DFT results

crystal, space group, functional, density [g/cm³], energy above competing phases [meV/atom], cohesive energy [eV/atom], states at Fermi level [per eV per atom]
Fe₄Ni₂Pt, I4/mmm, DFT (r2SCAN), 10.41, 57, 4.93, 0.75